Simulation summary

We ran r²SCAN on Zn4SSe3 (Amm2) (-1.5% uniaxial strain along [010]) and found that its calculated E$_{gap}$ is 1.95 eV.